Calculated properties

compound; space group; system; theory; remark; γ_surf [J m⁻²]
ThAl2; P6/mmm; (11-20) surface, 6.6 Å film; BLYP; doubtful: it includes the strain energy of another functional's geometry; 1.06